DFT results

When Ba2IrCu [No. 160] is calculated with HSE06 hybrid DFT (remark: doubtful: it includes the strain energy of another functional's geometry), the formation energy is -0.15 eV/atom.
When VCrIr3Mn3 [No. 187] is calculated with GGA-PBEsol, the formation energy is -0.20 eV/atom.
We ran r2SCAN meta-GGA on Rh3Ru [No. 221] and found that its formation energy is 0.04 eV/atom.
When TiZnIn2 [P4/mmm] is calculated with GGA-PBEsol, the formation energy is -0.16 eV/atom.
We ran SG4 on MgIrCuGa [No. 216] and found that its formation energy is -0.28 eV/atom.
We ran MS-PBEl on BaAu2GaGe [No. 119] and found that its formation energy is -0.60 eV/atom.
When SrCd2Si2 [No. 139] is calculated with MS-B86bl (remark: doubtful: it includes the strain energy of another functional's geometry), the formation energy is -0.16 eV/atom.
When CdNbAu2 [P4/mmm] is calculated with GGA-PBEsol, the formation energy is -0.19 eV/atom.
When KCaIrH6 [No. 216] is calculated with N12, the formation energy is -0.36 eV/atom.
When InGa2P2As [No. 44] is calculated with PET-OMAD-S (machine-learned potential), the formation energy is -0.30 eV/atom.
When LaAlS2 [Pmn21] is calculated with HSE06 hybrid DFT, the formation energy is -1.62 eV/atom.
We ran optB88-vdW on La2SeF2Cl2 [No. 166] (remark: doubtful: it includes the strain energy of another functional's geometry) and found that its formation energy is -3.24 eV/atom.